| Formula | Symmetry | Case | Theory | Remark | Result |
|---|---|---|---|---|---|
| amorphous HfO2 with 6.7 OH per nm² | - | (cyclopentadienyl)tris(dimethylamido)hafnium adsorbed on a full inhibitor layer of butyltrihydroxysilane (bound by Si(nBu)(OH)3 + OH* → SiC4H11O3* + H2O; 4.2 per nm²), less one molecule per cell,, 1.19 nm² cell | ωB97M-V//r2SCAN+rVV10 | not checked against measurements; includes a rearrangement of the surface; one patch of a glass that a learned potential made; the reference layer relaxed to a lower form | molecular adsorption energy (negative if bound) -1.09 eV |
| Ag segregant at the N-terminated Cu(111)/TiN(111) coincidence interface | - | 1 solute per 0.66 nm², 4:3 surface unit cell match, twist angle 30°, TiN strain -2.4% and -2.4% | DFT-r2SCAN | not checked against measurements; an idealized interface, with no sites tried inside the TiN | fracture-surface segregation energy of a solute from a substitutional site in bulk Cu to the TiN fracture surface, negative if bound -0.25 eV |
| the gas-phase dissociation c-C4HF7⁻ (much stretched) → c-C4F7⁻ + H | - | parent molecule: heptafluorocyclobutane | ωB97M-V//ωB97X-D3(BJ) | not checked against measurements | dissociation energy D_0 1.44 eV |
| Ta2Si (ditantalum silicide) | I4/mcm | - | RPBE + defect scattering theory | not checked against measurements; this defect holds the excess only below a site fraction of about 2e-05 at 400 °C; spin-orbit coupling would change it | vacancy resistivity per at.% of Ta in excess of stoichiometry, dilute limit, for vacant Si sites 44.6 uOhm cm |
| adsorbed CH3NC(CH2)NCH2 on Ru(10-11) | - | - | r2SCAN+rVV10//rev-vdW-DF2 | the same calculation in rev-vdW-DF2 missed its lab check | E_f [CH4(g)/NH3(g)/H2(g) reference] 3.41 eV |
| N occupying the oxygen site in a-InGaZnO4 cooled from the melt at 270 K/ps | - | charge -1, as a nitride ion, with N bonded to Ga at 1.88 Å, Ga at 1.96 Å, In at 2.09 Å, In at 2.21 Å | DFT-r2SCAN | a learned potential made the glass | highest local vibrational mode frequency of the defect (harmonic, frozen host) 801 cm-1; Bader effective charge of that N -1.56 e |
| amorphous In-Ga-Zn-O (In:Ga:Zn = 3:1:2) | - | In atom (bonded to 5 O at 2.08 to 2.32 Å), quenched, defect-free, sample ID 2 | LAK on r2SCAN geometries | such values missed their lab check, which had only other elements; a learned potential made the glass | ¹¹⁵In NQCC (C_Q) 389 MHz |
| zinc-blende indium monophosphide | F-43m | interstitial Co atom (Co(i)) | DFT-HSE06 | a lower state may be missing; a further charge may be stable; this method missed its lab check | most positive thermodynamically stable charge state 2 e; lowest stable net charge 0.00 e |